Computed values

WMo8 (I4/mmm), neutral W_Mo center (next to 6 Mo and 2 W), 27-atom cell, W-rich by r2SCAN+SOC (remark: doubtful: it includes the strain energy of another functional's geometry) => energy of formation 0.03 eV
PdAu5In2 (Pbam), neutral V_Pd center, 32-atom cell, from the pure elements by DFT-r2SCAN => energy of formation 0.73 eV
TiPtAu (I4mm), neutral Pt vacancy, 27-atom cell, from the pure elements by SevenNet-0 (machine-learned potential) => energy of formation 1.62 eV
Fe2GaAl (P4/mmm), neutral Al_Fe center, 32-atom cell, from the pure elements by DFT-PBEsol => energy of formation 0.75 eV
W2CrS4Se2 (P3m1), neutral Se_W center (site 2 of 2), 36-atom cell, from the pure elements by PET-OMat-S (machine-learned potential) (remark: doubtful: it includes the strain energy of another functional's geometry) => energy of formation 6.04 eV
Ta2RuPt (I4/mmm), neutral Pt_Ta center, 32-atom cell, from the pure elements by r2SCAN+SOC (remark: doubtful: it includes the strain energy of another functional's geometry) => energy of formation -0.43 eV
InGa2N2As (P3m1), neutral In_As center, 24-atom cell, from the pure elements by optB88-vdW (remark: doubtful: it includes the strain energy of another functional's geometry) => energy of formation 1.45 eV
Co6Ga5Al (Cmmm), neutral V_Co center (next to 1 Al and 7 Ga), 36-atom cell, from the pure elements by GAM (remark: doubtful: it includes the strain energy of another functional's geometry) => energy of formation 1.40 eV
VSnS3Te (P3m1), neutral S_i center, 24-atom cell, from the pure elements by DFT (LDA) (remark: doubtful: it includes the strain energy of another functional's geometry) => energy of formation 1.64 eV
Pb4Sn3S6Se (Cm), neutral V_Pb center (site 1 of 4), 42-atom cell, from the pure elements by PET-OMAD-S (machine-learned potential) => energy of formation 0.96 eV
Zr6NO (R-3), neutral V_O center, 32-atom cell, from the pure elements by SevenNet-l3i5 (machine-learned potential) => energy of formation 5.34 eV
Ir3PtAl4 (P4/mmm), neutral Ir vacancy (next to 8 Al, 5 Ir and 1 Pt), 32-atom cell, from the pure elements by DFT-HSE06 (remark: doubtful: it includes the strain energy of another functional's geometry) => energy of formation 2.41 eV
La2YScO6 (Pm), neutral V_La center (site 2 of 2), 30-atom cell, from the pure elements by LAK (remark: doubtful: it includes the strain energy of another functional's geometry) => energy of formation 11.42 eV
Ag2HgSnTe4 (I-42m), neutral Te_Ag center, 32-atom cell, from the pure elements by mBEEF (remark: doubtful: it includes the strain energy of another functional's geometry) => energy of formation 1.55 eV
HfPo (P6_3/mmc), neutral V_Hf center, 36-atom cell, Hf-rich by DFT-r2SCAN => energy of formation -2.51 eV
Co5Cu3 (Fmm2), neutral V_Co center (next to 7 Co and 5 Cu), 32-atom cell, Co-rich by DFT-r2SCAN => energy of formation 1.46 eV